Calculated properties

DD-RSH-CAM gives vanadium replacing niobium in B-Nb2O5 (remark: this charge state isn't settled) a nearest-neighbor V-O distance (charge state +4) of 1.58 Å, an off-center displacement of V (charge state +4) of 0.43 Å, a nearest-neighbor V-O distance (charge state +3) of 1.69 Å, an off-center displacement of V (charge state +3) of 0.63 Å, a nearest-neighbor V-O distance (charge state +2) of 1.58 Å and an off-center displacement of V (charge state +2) of 0.23 Å. r2SCAN meta-GGA gives vanadium replacing lead in Pb2ZrTiO6 (R3m) (substitutional site 3a, coordination number 9 with O ligands, mean bond length at the site 2.77 Å) a nearest-neighbor V-O distance (charge state +3) of 1.60 Å, an off-center displacement of V (charge state +3) of 1.07 Å, a nearest-neighbor V-O distance (charge state +1) of 1.96 Å, an off-center displacement of V (charge state +1) of 0.86 Å, a nearest-neighbor V-O distance (charge state 0) of 2.03 Å and an off-center displacement of V (charge state 0) of 0.77 Å. r2SCAN meta-GGA predicts that vanadium replacing aluminum in MgAl2O4 spinel (Fd-3m) has a nearest-neighbor V-O distance (charge state 0) of 2.00 Å, an off-center displacement of V (charge state 0) of 0.00 Å, a nearest-neighbor V-O distance (charge state -1) of 2.11 Å and an off-center displacement of V (charge state -1) of 0.00 Å.